At the ωB97M-V//r²SCAN+rVV10 level, Ti(OMe)4 adsorbed on fluorinated monoclinic HfO2(-111), with 18.3 F per nm² (coverage 0.76 per nm², intact) (remark: not checked against measurements; counts from the monomer, though the vapour can be largely dimers; the surface is metastable, as it has a lower form; a bond of the surface opens) shows an E_ad (negative values indicate attraction to the surface) of -2.46 eV.

At the RPBE-D3//r²SCAN+rVV10 level, BuPO3H2 adsorbed on amorphous Al2O3 with 7.2 OH per nm² (coverage 0.45 per nm², intact) (remark: not checked against measurements; one small patch, and a learned potential made the glass; the surface is metastable, as it has a lower form) shows an E_ad (negative values indicate attraction to the surface) of -2.27 eV.

According to r²SCAN+rVV10//rev-vdW-DF2, SiH₄ on Ru(0001) in the presence of preadsorbed acac (2.5 ligands/nm²) (1.59 nm² cell, acac: acetylacetonate) (remark: the same calculation in rev-vdW-DF2 missed its lab check on clean surfaces; an adsorbed state may be short-lived; only a state on top of the layer, and a chemisorbed one may have been missed; it may split as it lands) has an adsorption energy, with more negative values meaning stronger binding of -0.26 eV.

At the optB88-vdW//rev-vdW-DF2 level, PF3 adsorbed on Ni/Si-terminated NiSi(111) precovered with 13.0 Si per nm² (1.54 nm² cell) (remark: the same calculation in rev-vdW-DF2 missed its lab check on clean surfaces; the search may have missed a lower arrangement of the layer) shows an adsorption energy, with more negative values meaning stronger binding of -0.35 eV.

At the vdW-DF2 level, atomic H adsorbed on TiN(111), with a full layer of O in the places of the next N (coverage 1.08 per nm²) (remark: not checked against measurements; an idealized termination) shows an E_ad (negative values indicate attraction to the surface) of -2.29 eV and an adsorption energy per half H₂ molecule consumed, free H₂ as reference of 0.16 eV.

At the RPBE-D3//r²SCAN+rVV10 level, H2O adsorbed on amorphous SiO2 with 4.1 F per nm² (coverage 0.69 per nm², intact) (remark: not checked against measurements; one small patch, and a learned potential made the glass; the surface is metastable, as it has a lower form) shows an E_ad (negative values indicate attraction to the surface) of -0.30 eV.

According to RPBE//rev-vdW-DF2, CH₃NCCH₂(ads) on CoSi₂(111) with Si termination (remark: the same calculation in rev-vdW-DF2 missed its lab check) has an adsorption energy, with more negative values meaning stronger binding of -1.36 eV and a formation energy w.r.t. CH₄(g) + NH₃(g) + H₂(g) of 4.01 eV.

At the HSE06-D3//r²SCAN+rVV10 level, N₂H₄ adsorbed on silicon (100)-(2×1) terminated with one H per dimer atom (coverage 0.85 per nm², intact) (remark: not checked against measurements) shows an E_ad (negative values indicate attraction to the surface) of -0.31 eV.

At the RPBE//rev-vdW-DF2 level, atomic I adsorbed on Ru/Si-terminated CsCl-type RuSi(110) (remark: the same calculation in rev-vdW-DF2 missed its lab check) shows an adsorption energy, with more negative values meaning stronger binding of -2.12 eV and a formation energy relative to HI(g) and H₂(g) of -1.08 eV.

At the rev-vdW-DF2//r²SCAN+rVV10 level, benzotriazole adsorbed on hydroxylated monoclinic ZrO2(-111), with 4.5 bridging OH per nm² (coverage 0.75 per nm², intact) (remark: not checked against measurements; at best metastable, as a reacted form is lower in r2SCAN+rVV10; a bond of the surface opens) shows an E_ad (negative values indicate attraction to the surface) of -1.34 eV.

At the RPA+rSE@PBEsol//r²SCAN+rVV10 level, NH₃/hydroxylated bixbyite Y₂O₃(111), bridging OH density 3.1 nm⁻² (coverage 0.52 per nm², intact) (remark: not checked against measurements; a bond of the surface opens) shows an E_ad (negative values indicate attraction to the surface) of -0.81 eV.

At the optB88-vdW//rev-vdW-DF2 level, CO(ads) on N-precovered Mo(321) with an N areal density of 10.8 × 10^14 cm⁻² (1.11 nm² cell) (remark: the same calculation in rev-vdW-DF2 missed its lab check on clean surfaces; the surface itself rearranges; the layer rearranges into a lower form than its reference; the search may have missed a lower arrangement of the layer) shows an adsorption energy, with more negative values meaning stronger binding of -1.65 eV and an adsorption energy relative to that on the clean surface (positive = destabilized) of 0.47 eV.

According to rev-vdW-DF2//r²SCAN+rVV10, GaMe3 adsorbed on 4H-SiC(0001), with one H on each top Si atom (coverage 1.02 per nm², intact) (remark: not checked against measurements) has an E_ad (negative values indicate attraction to the surface) of -0.33 eV.

According to RPBE-D3//r²SCAN+rVV10, AlN(0001) with OH on three of every four top Al atoms and H₂O on the fourth, with adsorbed H₂S (coverage 1.00 per nm², intact) (remark: not checked against measurements; the slab has an unscreened polarization field; the surface is metastable, as it has a lower form) has an E_ad (negative values indicate attraction to the surface) of -0.28 eV.

According to RPBE-D3//r²SCAN+rVV10, Ga(NMe2)3 adsorbed on bare wurtzite ZnO(10-10) (coverage 0.75 per nm², intact) (remark: not checked against measurements; counts from the monomer, though the vapour can be largely dimers) has an E_ad (negative values indicate attraction to the surface) of -3.37 eV.

According to HSE06-D3//r²SCAN+rVV10, atomic Cl adsorbed on bare zinc-blende ZnS(110) (coverage 0.82 per nm²) (remark: the same calculation in r2SCAN+rVV10 missed its lab check; the gap nearly closes, so it's sensitive to the cell and method) has an E_ad (negative values indicate attraction to the surface) of -1.01 eV and an adsorption energy per half Cl₂ molecule consumed, free Cl₂ as reference of 0.30 eV.